Computed values

Q: What does MS1 give for an Al_Sn center in Nb4SnC2P in P-6m2 (1 in 4)?
A: The mean density of states in a window of roughly ±0.4 eV centred on EF is 0.407 states/eV per atom.

Task: estimate the HSEsol result for a neutral Zr_Nb center in ZrNbN2 in P63mc (32-atom cell).
Answer: mean density of states in a window of roughly ±0.4 eV centred on EF 0.306 states/eV per atom

Q: What does vdW-DF2 give for a Ta_Ba center in trigonal barium disilicide in P-3m1 (1 in 9)?
A: The mean density of states in a window of roughly ±0.4 eV centred on EF is 0.365 states/eV per atom.

Task: estimate the hybrid DFT (HSE06) result for a neutral V_Sc center in Sc2SeS in P63/mmc (32-atom cell) (remark: doubtful: the average over energy may be far from the value at the Fermi level itself, and can even change the other way).
Answer: mean density of states in a window of roughly ±0.4 eV centred on EF 0.318 states/eV per atom